Calculated properties

O vacancy near the SiO2/Si(001) interface (model 2), at a depth of 0.2 Å in amorphous SiO2 from interface 1 by DFT (r2SCAN) (remark: one site in one model; one charge is only metastable; the same calculation in HSE06 missed its lab check) -> (+2/+1) charge transition level above the Si VBM -0.46 eV, (+2/0) charge transition level above the Si VBM -1.36 eV, (+1/0) charge transition level above the Si VBM -2.26 eV